Simulation summary

According to HSE06, Al on Ga's site near the interface of amorphous Al2O3 on amorphous InGaZnO4 (6.3 Å into the amorphous InGaZnO4 from interface 1, at a site bonded to 4 O) (remark: one site in one model; shallow levels aren't counted) has a stable charge across the gap of amorphous InGaZnO4 of 0.00 e.
At the HISS level, W on Ga's site near the interface of amorphous HfO2 on amorphous InGaZnO4 (2.8 Å into the amorphous InGaZnO4 from interface 1) (remark: one site in one model; shallow levels aren't counted; includes a wider rearrangement of the stack) shows a stable charge across the gap of amorphous InGaZnO4 of 3 e.